DFT results

| formula | symmetry | case | theory | remark | initial-state Si 2p BE shift vs. pristine bulk (one atom, 3.4 Å from defect center) [eV] | initial-state Si 2p BE shift vs. pristine bulk (one atom, 3.8 Å from defect center) [eV] | Si 2p core-electron binding energy shift ΔCEBE referenced to defect-free bulk (initial-state model, mean of 2 atoms at a distance of 4.4 Å from the defect centre) [eV] | initial-state Si 2p BE shift vs. pristine bulk (one atom, 4.6 Å from defect center) [eV] |
|---|---|---|---|---|---|---|---|---|
| 4H-SiC | P63mc | B on Si's site next to P on Si's site, 4H polytype, charge 0, on the Si site with 4 C at 1.89 to 1.90 Å and the Si site with 4 C at 1.88 to 1.89 Å | r²SCAN | such values missed their lab check | -0.17 | -0.18 | -0.18 | 0.20 |